Calculated properties

When the (111) facet of Ca5GeSe6 (space group C2/m, monoclinic) (Ca2Se2-terminated, with CaGeSe2 beneath, from the bulk band edges) is calculated with r2SCAN+rVV10, the ionization potential is 4.82 eV.

When the (10-10) facet of FeAl2F9 (space group P-3m1, trigonal) (terminated by half a layer of F, with AlF, 2 F and FeF beneath, from the bulk band edges) is calculated with HSE06, the ionization potential is 12.49 eV.

When the (01-1) surface of HfTi3O8 (space group P-1) (ending in TiO over half a plane of O and 2 O, from the bulk band edges) is calculated with HSE06, the ionization potential is 8.45 eV.

We ran r2SCAN on the (0001) facet of Gd6MoO12 (space group R-3, rhombohedral) (terminated by 3 O, with 3 O and 3 Gd beneath, from the bulk band edges) and found that its ionization potential is 5.97 eV.

When the (10-14) facet of CrF3 (space group R-3c, rhombohedral) (terminated by half a layer of CrF, with F beneath, from the bulk band edges) is calculated with HSE06, the ionization potential is 11.51 eV.

When the (10-12) surface of SrMg2As2 (space group P-3m1) (ending in half a plane of Sr over Mg, from the bulk band edges) is calculated with r2SCAN+rVV10, the ionization potential is 3.52 eV.

We ran r2SCAN on the (01-12) surface of MgGeF6 (space group R-3) (ending in F over 2 F, from the bulk band edges) and found that its ionization potential is 11.16 eV.

When the (101) surface of RbBaMnO4 (space group Pnma) (ending in 2 O over Rb, from the bulk band edges) is calculated with r2SCAN+U, the ionization potential is 4.44 eV.

When the (001) surface of LiLa2ReO6 (space group P21/c) (ending in La2O2 over 2 O, from the bulk band edges) is calculated with HSE06, the ionization potential is 3.11 eV.

We ran HSE06 on the (101) facet of Ga2GeSe (space group I-42d, tetragonal) (terminated by half a layer of Ga, with Se beneath, from the bulk band edges) and found that its ionization potential is 5.22 eV.

We ran r2SCAN on the (20-3) facet of PtSi3P2 (space group P1, triclinic) (SiP-terminated, with PtSi2P beneath, from the bulk band edges) and found that its ionization potential is 5.19 eV.

When the (11-1) surface of Bi2Te2O7 (space group C2/m) (ending in BiO2 over Te, from the bulk band edges) is calculated with HSE06, the ionization potential is 5.89 eV.

When the (001) facet of LuMoO4Br (space group P-1, triclinic) (O-terminated, with Br and Mo beneath, from the bulk band edges) is calculated with r2SCAN, the ionization potential is 7.93 eV.

When the (01-18) facet of ZnInAsTe (space group R3m, rhombohedral) (terminated by half a layer of InAs, with ZnTe beneath, from the bulk band edges) is calculated with r2SCAN+rVV10, the ionization potential is 5.22 eV.

We ran HSE06 on the (10-11) facet of Ca3Mg2Cu2Sb4 (space group P-3m1, trigonal) (Cu-terminated, with Sb, Ca, Mg and Sb beneath, from the bulk band edges) and found that its ionization potential is 3.57 eV.

We ran HSE06 on the (110) surface of Ba8In8O19 (space group Cm) (ending in Ba over O and InO, from the bulk band edges) and found that its ionization potential is 3.93 eV.

When the (10-14) surface of ZnNiO2 (space group R-3m) (ending in ZnNiO2 over ZnNiO2, from the bulk band edges) is calculated with HSE06, the ionization potential is 5.65 eV.

We ran r2SCAN on the (001) facet of Na2Pr4O2Cl9 (space group P2_1/m, monoclinic) (Cl-terminated, with 2 Na beneath, from the bulk band edges) (remark: 4f levels left out) and found that its ionization potential is 2.48 eV.

We ran r2SCAN+rVV10 on the (110) surface of Rb2CdCl4 (space group I4/mmm) (ending in half a plane of Cl over Rb2CdCl2, from the bulk band edges) and found that its ionization potential is 7.50 eV.

When the (02-21) facet of RhTe6Br3 (space group R-3c, rhombohedral) (terminated by 2 Te, with Te beneath, from the bulk band edges) is calculated with HSE06, the ionization potential is 6.25 eV.

When the (101) surface of KCdCl3 (space group Pnma) (ending in Cl over K, from the bulk band edges) is calculated with r2SCAN+rVV10, the ionization potential is 7.52 eV.

We ran HSE06 on the (11-20) facet of beta-Ba3Y(BO3)3 (BaO-terminated, with Ba beneath, from the bulk band edges) and found that its ionization potential is 5.07 eV.

When the (100) facet of SrBr2 (space group Pnma, orthorhombic) (Br-terminated, with Br and Sr beneath, from the bulk band edges) is calculated with r2SCAN+rVV10, the ionization potential is 7.05 eV.

When the (001) facet of LiBa3Ru2O9 (space group Cmcm, orthorhombic) (BaO3-terminated, with Ru beneath, from the bulk band edges) is calculated with HSE06, the ionization potential is 5.24 eV.